single Bi adatom at a close-packed step of V(110); transition-state theory on RPBE with PBEsol's prefactor (remark: the same calculation in r2SCAN+rVV10 missed its lab check on barriers; the adatom is metastable, as it's lower once it enters or rearranges the surface); on-terrace surface-diffusion hopping rate per path at 25 °C 1.2e+10 s⁻¹; on-terrace surface-diffusion hopping rate per path at 100 °C 2.8e+10 s⁻¹
single Ni adatom at a close-packed step of Ag(100); transition-state theory on RPBE with r²SCAN+rVV10's prefactor (remark: the same calculation in r2SCAN+rVV10 missed its lab check on barriers; the adatom is metastable, as it's lower once it enters or rearranges the surface; functionals disagree on its spin); on-terrace surface-diffusion hopping rate per path at 25 °C 2.0 s⁻¹; on-terrace surface-diffusion hopping rate per path at 100 °C 590 s⁻¹; on-terrace surface-diffusion hopping rate per path at 250 °C 390000 s⁻¹; on-terrace surface-diffusion hopping rate per path at 400 °C 1.4e+07 s⁻¹
single adatom of Fe at a step of type A (square microfacet) on Ni(111); transition-state theory on r²SCAN+rVV10 with RPBE's prefactor (remark: this method missed its lab check on barriers); on-terrace surface-diffusion hopping rate per path at 25 °C 1.1e+11 s⁻¹
single Al adatom at a B-type step on Al(111) with 50% Ge in the edge row, at every other site; transition-state theory on RPBE with r²SCAN+rVV10's prefactor (remark: the same calculation in r2SCAN+rVV10 missed its lab check on barriers; the adatom is metastable, as it's lower once it enters or rearranges the surface; the added element's arrangement is assumed; only a scale, as the barrier is under 3 kT); on-terrace surface-diffusion hopping rate per path at 25 °C 1.1e+12 s⁻¹; on-terrace surface-diffusion hopping rate per path at 100 °C 1.4e+12 s⁻¹; on-terrace surface-diffusion hopping rate per path at 250 °C 1.9e+12 s⁻¹; on-terrace surface-diffusion hopping rate per path at 400 °C 2.2e+12 s⁻¹